crystal & symmetry & system & theory & remark & result \\
\hline
monoclinic HfO2 & P21/c & Ba on Hf's site next to Ba on Hf's site, charge 0, on the O site with 3 Hf at 2.04 to 2.14 Å, atom: O with 1 O at 1.46 Å, 2 Hf at 2.04 to 2.64 Å and 2 Ba at 2.59 to 2.65 Å, part of the defect & r²SCAN ΔSCF & such values missed their lab check & core-level O 1s binding-energy shift (relative to the mean over O's sites in the perfect crystal) 2.41 eV; initial-state part of the O 1s shift (relative to the mean over O's sites in the perfect crystal) 2.29 eV; final-state (screening) part of the O 1s shift (relative to the mean over O's sites in the perfect crystal) 0.12 eV \\
CH$_{3}$C(CH$_{3}$)NC(CH$_{3}$)NCH(CH$_{2}$)CH$_{2}$(ads) on NiAl(100) with Al termination & - & - & rev-vdW-DF2 & - & shortest bond from adsorbate C to surface Al 2.04 Å; shortest bond from adsorbate N to surface Al 1.92 Å; longest C-C bond length within the adsorbate 1.55 Å; longest C-N bond length within the adsorbate 1.51 Å \\
germanium-I & - & $\mathrm{Au_{Ge}}$ center, lowest-energy configuration for each charge state & HSE06 hybrid DFT & the spin is unsure; a charge isn't stable at this strain & transition level above the valence band top at -2% biaxial strain in the (001) plane in the most favourable orientation (0/-1) -0.005 eV; transition level above the valence band top at +2% biaxial strain in the (001) plane in the most favourable orientation (0/-1) -0.160 eV \\
Cl–Si(100)(2×1) with one Si–Cl bond per dimer atom & - & surface Cl atom (with no bond; accepting an H bond from N; 1.0 Å below the adsorbate-free surface's top heavy atom) beside reacted tBuNH2 (bonded to the surface, from which Cl came loose), adsorbed at a surface density of 0.85 × 10¹⁴ per cm² & PBEsol ΔSCF on r²SCAN+rVV10 geometries & other products may be lower & core-level Cl 2p3/2 binding energy (from the vacuum level of the adsorbate-free surface, calibrated to one measured line) 203.03 eV \\
Pd solute at the Σ7(321)[$\bar{1}$11] STGB of fcc Cu & - & solute swapped for a Cu atom 1.1 Å from the plane of the boundary, one per 0.96 nm² of boundary area & r2SCAN meta-GGA & this method missed its lab check & segregation energy from a substitutional site in bulk Cu (negative if bound) -0.06 eV \\
the second intermediate in the aqueous cleavage of the Si-O bond of Si(OSiH3)(OH)F-OSiH3 (a cluster model of SiO2) by HF with HCl & - & 3 further explicit waters, etchant at 1 mol/L, its parts already together, associative path; at this point: adduct & B3LYP-D4/C-PCM & - & Si-O distance (bond to the leaving group) 1.867 Å \\
amorphous SiO$_{2}$ with 4.1 F atoms/nm² & - & N atom (bonded to 2 H and C, and to Si of the surface; donating an H bond to O) of intact adsorbed (3-aminopropyl)triethoxysilane, adsorbed at a surface density of 0.69 × 10¹⁴ per cm² & r²SCAN+rVV10 & one small patch, and a learned potential made the glass; the surface is metastable, as it has a lower form & shortest bond length N-H 1.02 Å; longest bond length N-H 1.03 Å; bond length N-C 1.50 Å; bond length N-Si (to the surface) 2.01 Å; hydrogen-bond length from H to its acceptor (donated to O) 1.91 Å; height above the adsorbate-free surface's top heavy atom -1.3 Å \\
β-ZrF4(-111) & - & reaction Zr(NMe2)4* → Zr vacancy + Zr(NMe2)4(g) at a top Zr atom (originally bonded to 6 F), 1.80 nm² cell & rev-vdW-DF2//r²SCAN+rVV10 & not checked against measurements; a state may be metastable & desorption energy of the etch product 2.25 eV \\
perovskite SrZrO$_{3}$ with 1 In and 1 Ta both substituting for Zr per 8 formula units & - & most stable configuration found, fully relaxed, P$\bar{1}$ symmetry, pseudocubic a ≤ b ≤ c & DFT (PBEsol) & not checked against measurements & lattice constant a 4.070 Å; lattice constant b 4.081 Å; lattice constant c 4.093 Å; volume per formula unit 67.99 Å³; mean bond angle at the anions that join octahedra 155.3 degrees; largest deviation of a cell angle from 90° 0.5 degrees \\
α-MoO3 & Pnma & Au on Mo's site & DD-RSH-CAM & - & emission width at 300 K (electron capture at charge +1) 0.67 eV \\
amorphous In-Ga-O with In:Ga = 1:1 & - & O atom (bonded to 2 In and 1 Ga; to 3 In and 1 Ga without the defect; 3.69 Å from the defect) at interstitial H (charge -1; as a hydroxyl; nearest metals Ga at 2.4 Å, Ga at 2.6 Å, Ga at 2.6 Å, In at 2.7 Å and In at 3.4 Å) & HSE06 on r²SCAN geometries & such values missed their lab check; a learned potential made the glass; metals trap two of the electrons, and in HSE06 such forms are almost never as stable as charge +1 & quadrupole coupling C_Q of ¹⁷O 5.80 MHz \\
single-layer HfOI$_{2}$ with the NbOI$_{2}$-type structure & - & energy-minimized from a polar starting model & r2SCAN meta-GGA & not checked against measurements; it has no polar well & valence band maximum relative to the vacuum above -5.896 eV; conduction band minimum relative to the vacuum above -4.342 eV \\
H adatom on Cp-covered Rh(211) (1.7 Cp nm⁻²) & - & slab area 1.78 × 10⁻¹⁴ cm² per cell & rev-vdW-DF2 & this method missed its lab check on clean surfaces; the search may have missed a lower arrangement of the layer & formation energy (against H2(g)) -0.60 eV \\
Ru(EtCp)2 adsorbed on Ru(10-15) precovered with 5.9 CO per nm² & - & 1.69 nm² cell & rev-vdW-DF2 & an adsorbate's ring lies on the surface, and has nearly left its metal & net Bader charge on the adsorbate 0.20 e; work function change on adsorption -1.48 eV; highest harmonic wavenumber of the adsorbate 3173 cm-1 \\
gaseous GaC9H21S3, the monomer of Ga2(C3H7S)6 (C3H7S has SMILES CC(C)[S-]) & - & from the crystal with space group P-1, 1 formula unit per primitive cell, hypothetical packing copied from the Al analogue, an ordered model of a disordered crystal & rev-vdW-DF2 & - & lowest harmonic wavenumber 21 cm-1 \\
wurtzite zinc(II) oxide & - & $\mathrm{Pd_{Zn}}$ center, charge +2, spin 1, about C3v symmetry, nucleus: Zn with 4 O at 1.92 to 2.06 Å, 3.02 Å from the atom with the most spin, mean of 3 alike & r²SCAN on HSE06 geometries & - & quadrupole coupling eQVzz/h of ⁶⁷Zn 28.8 MHz; net spin on the atom (in its Voronoi cell) 0.000 electrons \\
cubic scandia & Ia$\bar{3}$ & $\mathrm{La_{Sc}}$-$\mathrm{V_{Sc}}$ pair, lowest-energy state along the hop path & HSE06 hybrid DFT & a rival form or path lies close; not checked against measurements & relaxation volume (charge -3, Fermi level at the valence band top) 24.5 Å³; relaxation volume (charge -3, Fermi level at the conduction band bottom) 20.6 Å³ \\
amorphous 2:1:3 indium-gallium-zinc oxide & - & In atom (bonded to 5 O at 2.06 to 2.21 Å), melt-quench model no. 7, without defects & HSE06 on r²SCAN geometries & such values missed their lab check, which had only other elements; a learned potential made the glass; the sign means little, as η is near 1 & quadrupole coupling C_Q of ¹¹⁵In -210 MHz \\
sinoite (disilicon dinitride oxide) & - & $\mathrm{B_{Si}}$-$\mathrm{F_{O}}$ pair, charge -1, spin 1/2, about C1 symmetry, nucleus: F with 1 Si at 1.69 Å, part of the defect, 1.69 Å from the atom with the most spin & PBEsol on HSE06 geometries & this charge is never the stable one & net spin on the atom (in its Voronoi cell) 0.118 electrons \\
the reaction Ti(N(CH3)2)4* → Ti(CH3NCH2)(N(CH3)2)3* + H* on Si-terminated C54-TiSi2(111) precovered with 5.5 I per nm² & - & 1.82 nm² cell & optB88-vdW//rev-vdW-DF2 & the same calculation in rev-vdW-DF2 missed its lab check on clean surfaces' barriers; the barrier may be too high, as the path starts above the reactants' lowest state; it binds differently on the clean surface & energy of the transition state less that on the clean surface, both relative to the gas 0.52 eV \\
hexagonal gallium(III) nitride & - & $\mathrm{Mn_{Ga}}$-$\mathrm{H_{i}}$ pair, charge +1, spin 2, about Cs symmetry, nucleus: H with 1 N at 1.01 Å and 1 Mn at 1.94 Å, part of the defect, 1.94 Å from the atom with the most spin & DD-PBE0 on HSE06 geometries & - & isotropic ¹H hyperfine coupling a -5.61 MHz; axial ¹H hyperfine coupling b (A∥ = a + 2b) 13.1 MHz; net spin on the atom (in its Voronoi cell) 0.086 electrons \\
hexagonal La2O3 & P-3m1 & Cr on La's site, net spin 2 μB at charge +1 and 3 μB at charge 0 & HSE06 hybrid DFT & the host also self-traps holes; such energies were too low in their lab check & vertical emission energy if radiative (hole capture at charge 0) 1.23 eV; vertical photoionization energy (hole release from charge +1) 4.51 eV \\
3C-silicon carbide & - & $\mathrm{Mg_{Si}}$ center, 3C polytype, charge +1, spin 3/2, about Td symmetry, nucleus: Si with 4 C at 1.88 Å, 4.61 Å from the atom with the most spin, mean of 12 alike & DD-PBE0 on HSE06 geometries & - & net spin on the atom (in its Voronoi cell) 0.005 electrons \\
hexagonal Al$_{3}$Ir & P6$_{3}$/mmc & unsupported (0001) film with a thickness of 3.1 nm, made, 24 atomic planes, both surfaces truncated at the Al plane 1.32 Å above the next Al/Ir plane & r2SCAN meta-GGA & magnetic here, unlike the bulk, perhaps spuriously & largest atomic magnetic moment 0.12 μB; lowest atomic magnetic moment (negative if opposed to the largest) 0.00 μB; net sum of the atomic magnetic moments (per 32-atom cell) 0.52 μB \\
interstitial H near the interface of SiO2 on relaxed Si0.25Ge0.75(001) & - & on the a-SiO$_{2}$ side, 1.5 Å from interface 2, bonds: 1 O at charge +1, 1 Si at charge -1 & r2SCAN meta-GGA & one site in one model; the H stays a proton, with its electrons on the stack's own atoms; its depth differs with its charge; the same calculation in HSE06 missed its lab check & effective correlation energy U (charge 0) 0.23 eV \\
HfO2/SiO2 on Si(110) & - & Si dangling bond (backed by three Si, a centre of the Pb family) near the interface, 0.8 Å into the Si from interface 4, the lower (110) face of Si against SiO2, total charge 0, reaction: Si• + H2 → Si-H + H & r²SCAN+rVV10 & one path at one site in one model; the same calculation in HSE06 missed its lab check & reaction energy from separated reactants to separated products 1.25 eV \\
cubic carbon & Fd$\bar{3}$m & $\mathrm{B_{C}}$-$\mathrm{V_{C}}$ pair, total magnetic moment 1 μB for q = 0 and 2 μB for q = -1 & DD-r²SCAN & - & transition level above valence band (0/-1) 1.90 eV; transition level below conduction band (0/-1) 3.68 eV \\
the reaction Ir(EtCp)(chd)* → Ir(cyclo[CH2CHCHCHCHCH])(EtCp)* + H* on Ir(211) precovered with 7.7 O per nm² & - & 1.82 nm² cell, chd: 1,3-cyclohexadiene & r²SCAN+rVV10//rev-vdW-DF2 & the same calculation in rev-vdW-DF2 missed its lab check on clean surfaces' barriers; an adsorbate's ring lies on the surface, and has nearly left its metal; a lower path may have been missed & activation barrier from the adsorbed reactant 0.13 eV \\
zircon-type hafnium orthosilicate & - & $\mathrm{Cu_{Hf}}$ center, charge +1, spin 2, about C1 symmetry, nucleus: O with 1 Si at 1.67 Å and 1 Hf at 2.15 Å, 2.94 Å from the atom with the most spin & DD-PBE0 on HSE06 geometries & a lower, rearranged state exists & isotropic ¹⁷O hyperfine coupling a -12.6 MHz; axial ¹⁷O hyperfine coupling b (A∥ = a + 2b) -29.8 MHz; quadrupole coupling eQVzz/h of ¹⁷O -12.9 MHz; net spin on the atom (in its Voronoi cell) 0.760 electrons \\
diffusion of the pair of substitutional Ag and a vacancy on Ru sites along the Σ5 (310)[001] symmetric tilt grain boundary in CsCl-type RuAl & - & - & r2SCAN meta-GGA & not checked against measurements; a path might leave an antisite behind & migration barrier (along [1-30]) 4.25 eV; migration barrier in the easiest direction minus the bulk's 0.19 eV; migration barrier in the easiest direction minus the bulk's, plus the segregation energy -0.83 eV \\
Ag(111) (clean surface) & - & ordered monolayer of the sulfonic acid C6H6O3S (R-SO3H → RSO3* + ½ H2, R = phenyl) & r²SCAN+rVV10 on rev-vdW-DF2 geometries & this kind of calculation missed its lab check & packing density with the lowest energy per molecule (out of 3.47, 3.97 and 4.63) 4.63 molecules/nm² \\
amorphous Ga-Zn-O with Ga:Zn = 2:1 & - & Ga atom (with a share of the trapped electrons; neighbours O at 1.88, 1.93 and 1.98 Å; H at 2.05 Å; nearest metal Ga at 2.42 Å; 1.47 Å from the defect) at an O vacancy holding one H (charge -1; as H on metal; the missing O was bonded to 3 Ga; nearest metals Ga at 1.5 Å, Ga at 1.7 Å, Ga at 2.1 Å, Zn at 3.6 Å and Ga at 3.6 Å) & LAK ΔSCF on r²SCAN geometries & not checked against measurements; a learned potential made the glass; metals trap two of the electrons; without the cell's charged background, about 0.2 eV higher per unit of positive charge & core-level Ga 2p binding-energy shift (relative to its element's mean in the defect-free film) -0.41 eV \\